[r²SCAN] low-density amorphous InGaZnO4 (4.75 g/cm³), O atom (bonded to 2 In and 1 Zn; 3.00 Å from the defect) at interstitial H (charge -1; as H on metal; nearest metals Zn at 1.7 Å, In at 1.8 Å, Zn at 2.9 Å, In at 3.2 Å and Ga at 3.3 Å) (remark: such values missed their lab check; a learned potential made the glass; usually not the lowest form at this charge): ¹⁷O C_Q = -3.78 MHz, electric-field-gradient (EFG) asymmetry η = 0.83